First-principles data

the reaction SiF* → F* + Si* on Si-terminated tetragonal WSi2(112) precovered with 4.8 Cl per nm² (surface cell area 1.24 nm²) was studied in r2SCAN+rVV10//rev-vdW-DF2 (remark: the same calculation in rev-vdW-DF2 missed its lab check on clean surfaces' barriers), where its activation barrier from the adsorbed reactant equals 1.69 eV and its energy of the transition state less that on the clean surface, both relative to the gas equals 0.52 eV.